## monoclinic vanadium phosphorus trisulfide (VPS₃) (space group C2/m)
DFT-HSE06 results
calculated band gap: 2.78 eV

## tetragonal F₆SrTe (space group I4̄)
DFT-r2SCAN results
density: 3.32 g/cm3
formation energy ΔEcp relative to the most competing phases: 52 meV atom⁻¹
E_coh per atom: 4.12 eV per atom